{"compound": "Hg2TcF6", "space_group": "P-1", "method": "r²SCAN", "net magnetization [μB/atom]": 0.00}
{"compound": "Fe2NiB2", "space_group": "P4/mbm, no. 127", "method": "r²SCAN", "net magnetization [μB/atom]": 0.99}
{"compound": "NiRhIrPd", "space_group": "P4mm, no. 99", "method": "r²SCAN", "net magnetization [μB/atom]": 0.00}
{"compound": "NbCrAlC", "space_group": "P6_3mc, no. 186", "method": "r²SCAN", "net magnetization [μB/atom]": 0.00}
{"compound": "C30H24CoN4O14", "space_group": "P-1, no. 2", "method": "r2SCAN+rVV10", "net magnetization [μB/atom]": 0.04}
{"compound": "LiMnInF6", "space_group": "P42nm", "method": "r2SCAN+U", "net magnetization [μB/atom]": 0.56}
{"compound": "Nb12InSn3", "space_group": "Pmmm, no. 47", "method": "r²SCAN", "net magnetization [μB/atom]": 0.14}
{"compound": "NiPu2HfS5", "space_group": "Cmc2_1, no. 36", "method": "r²SCAN", "net magnetization [μB/atom]": 1.11}
{"compound": "Tl3US4", "space_group": "Cmmm, no. 65", "method": "r2SCAN+rVV10", "net magnetization [μB/atom]": 0.00}
{"compound": "CsLi2Cu2Br6", "space_group": "C2/m, no. 12", "method": "r2SCAN+U+rVV10", "net magnetization [μB/atom]": 0.00}
{"compound": "TlEuMnS3", "space_group": "P2_1/m, no. 11", "method": "r²SCAN", "net magnetization [μB/atom]": 0.00}
{"compound": "K7CaGd2B15O30", "space_group": "R32, no. 155", "method": "r²SCAN", "net magnetization [μB/atom]": 0.25}
{"compound": "PaCo5P2", "space_group": "Immm, no. 71", "method": "r²SCAN", "net magnetization [μB/atom]": 0.11}
{"compound": "NbMnAs", "space_group": "Pnma, no. 62", "method": "r²SCAN", "net magnetization [μB/atom]": 0.00}
{"compound": "Ca2ScPuO6", "space_group": "P2_1/c, no. 14", "method": "r²SCAN", "net magnetization [μB/atom]": 0.30}
{"compound": "Cs3ThU2O9", "space_group": "P3m1, no. 156", "method": "r2SCAN+U", "net magnetization [μB/atom]": 0.07}